Simulation summary

Calculations on monoclinic Pb8Cd2SeS5Te4 (space group #8) with r²SCAN (remark: doubtful: the cells may differ in a second way, such as a distortion that only some of them made, so their differences needn't come from the stated change) yield a mixing energy relative to Pb4CdSe3Te2 and Pb4CdS3Te2 in the R-3m structure of -0.659 meV per atom.